Computed values

## WSi2 in I4/mmm, W vacancy
r²SCAN results
remark: not checked against measurements; uses lower magnetic states in which it wasn't relaxed
activation volume of migration along the c axis: 9.7 Å³
attempt frequency ν* along the c axis (Vineyard): 820 THz
unstable-mode frequency (magnitude) at the saddle point for diffusion along [001]: 2.4 THz